Computed values

PBEsol gives CaTiIrAl in F-43m an atomic volume of 17 A^3/atom.
HSE06 gives delafossite LaCuO2 in R-3m (+1.6% biaxial strain in the (10-10) plane, other dimensions held) an average nearest-neighbor distance of 1.985 angstrom, a shortest La–X distance (X in the first shell) of 2.457 angstrom and a first-shell La bond distance (max.) of 2.475 angstrom.
SevenNet-0 (machine-learned potential) predicts that PtNiGeSi in Pm has a GH of 33.28 GPa, a Hill-averaged Young's modulus of 92.94 GPa, a ν (Hill average) of 0.396, a polycrystalline longitudinal sound velocity of 4.361 km s⁻¹, a polycrystalline transverse sound velocity of 1.807 km s⁻¹ and a Debye temperature (elastic) of 250.0 K.
optB88-vdW gives Mo3Ir in P3m1 a near-Fermi-level density of states (DOS, window half-width ≈ 0.4 eV) of 1.028 states/eV per atom.